Simulation summary

Crystal, Space group, Case, Theory, Remark, E_vac − EF [eV]
Nb2MnPd(110) slab, #123, 8.1 Å slab, HSE03, -, 4.15
Nb3ReSe8, #8, "ultrathin sheet, 2-layer slab", PBEsol, doubtful, 5.37
MgAuSb(110) slab, #216, 9.1 Å slab, PBEsol, -, 4.06
Fe3Ga2(10-11) slab, #166, 8.3 Å slab, r2SCAN, -, 4.46
RuIrNi2Al4(11-20) slab, #166, 4.1 Å slab, r2SCAN, -, 4.85
Nb8Co, I4/mmm, "(100) surface, 4.8 Å film", HSE06, doubtful, 3.67
Hf2Ti2N3(001) slab, #12, 15.2 Å slab, r²SCAN+rVV10+SOC, -, 3.56
PdAu4Ag4(110) slab, #139, 12.2 Å slab, PBEsol, -, 4.77
Fe3Co3Ni, R3m, "(11-20) surface, 3.7 Å film", r2SCAN, -, 4.02
Ag3Te2(001) slab, #113, 5.1 Å slab, r2SCAN, -, 5.25
YGe3(110) slab, #63, 11.8 Å slab, HSE06, -, 3.11
BaBi3, Pm-3m, "(311) surface, 9.1 Å film", vdW-DF3-opt2, -, 3.45